Calculations on CaMg6Zr (P-6m2) with r2SCAN yield a spectral width of the hyperbolic regime of 0.00 eV and an average imaginary part of the interband relative permittivity (800–2500 nm) of 43. With r2SCAN, we obtain for Sr4GeN4 (P21/c) an electron DOS mass mde of 0.33 m0, an effective density of states for electrons at room temperature of 4.7e+18 cm⁻³, an E_CB2 − E_CB1 of 1.14 eV, a mh of 6.0 m0, an effective hole mass for density of states calculations of 5.0 m0 and an effective density of states at the valence band edge at room temperature of 2.8e+20 cm⁻³. With r2SCAN, we obtain for Cu2SnSe2S (Cmc2_1) a N(EF) of 0.006 per eV per atom. With r2SCAN+rVV10, we obtain for C6H14F2MoN2O4 (C2/c) a C 2p orbital occupancy per atom of 2.8, a carbon 2p band centre (filled states only, valence band top at zero) of -4.62 eV, an O 2p orbital occupancy per atom of 4.6, an oxygen 2p band centre (filled states only, valence band top at zero) of -2.73 eV, a F 2p orbital occupancy per atom of 5.5 and a fluorine 2p band centre (filled states only, valence band top at zero) of -3.75 eV. With r2SCAN+U, we obtain for beta-MnTe2O5 an O 2p orbital occupancy per atom of 5.1 and an oxygen 2p band centre (filled states only, valence band top at zero) of -3.94 eV. With r2SCAN, we obtain for Y2TaRuSi2 (P-4m2) an electric field gradient Vzz at Ru of 5.88 ×10²¹ V/m², an EFG asymmetry (Ru) of 0.00, a Ru quadrupolar coupling constant CQ (absolute value) of 65.4 MHz, a position of the highest-frequency peak in the ruthenium NQR spectrum of 19.6 MHz, an electric field gradient Vzz at Si of 2.01 ×10²¹ V/m² and an EFG asymmetry (Si) of 0.79. With r2SCAN, we obtain for Hf4C2TeSe (P-6m2) an imaginary part of the interband dielectric function at 3 eV of 8.4 and an imaginary part of the interband dielectric function at 5 eV of 10. With r2SCAN, we obtain for Ta3W3Mo2 (Immm) a Ta 5d orbital occupancy per atom of 4.0, a Ta 5d-band center vs. EF (occupied states) of -2.27 eV, a W 5d orbital occupancy per atom of 5.0, a W 5d-band center vs. EF (occupied states) of -2.21 eV, a Mo 4d orbital occupancy per atom of 5.2 and a Mo 4d-band center vs. EF (occupied states) of -2.43 eV.